First-principles data

- cubic Cu (space group Fm-3m, No. 225), Mg-H pair (Mg on Cu's site and interstitial H), 108-atom host supercell: DFT-r2SCAN (remark: not checked against measurements) binding energy (of the most stable configuration found, positive if they attract) 0.009 eV